Simulation summary

A $\mathrm{V_{O}}$-$\mathrm{V_{Al}}$ pair in theta-aluminium oxide (charge -2, spin 1/2, on the Al site with 4 O at a mean 1.77 Å and the O site with 3 Al at a mean 1.83 Å, about Cs symmetry, nucleus: Al with 6 O at 1.84 to 1.96 Å, part of the defect, 4.75 Å from the atom with the most spin) was studied in r2SCAN on HSE06 geometries, where its e²qQ/h of ²⁷Al equals 5.06 MHz and its ∫(ρ↑ − ρ↓) dV over the atom's Voronoi cell equals 0.000 electrons.

$\mathrm{N_{Al}}$ in aluminum nitride (charge +3, spin 1/2, about Cs symmetry, nucleus: Al with 4 N at 1.87 to 1.91 Å, 1.91 Å from the atom with the most spin) was studied in DD-PBE0 on HSE06 geometries, where its e²qQ/h of ²⁷Al equals 5.62 MHz and its ∫(ρ↑ − ρ↓) dV over the atom's Voronoi cell equals 0.002 electrons.